compound	system	functional	remark	binding energy of the Ru 3d5/2 photoemission line (zero at the Fermi level, calibrated using one measured line) [eV]	ruthenium 3d5/2 core-electron binding energy shift (ΔCEBE) from the same level in the substrate [eV]
Ru(0001) with a quarter monolayer of atomic oxygen adsorbed at hcp hollows in a (2×2) arrangement	surface Ru atom (bonded to H and 9 Ru; 1.2 Å below the adsorbate-free surface's top heavy atom; one of 2 alike) beside intact adsorbed Hf(NEtMe)4, coverage 0.57 per nm²	RPBE ΔSCF on r2SCAN+rVV10 geometries	its lab check passed, but had no case like this	279.57	-0.43